monoclinic ordered Cs1.5K0.5AgBi (Pm, #6) / PBE / mean distance from K to its 15 nearest neighbours 4.274 Å / mean distance from Cs to its 15 nearest neighbours 4.253 Å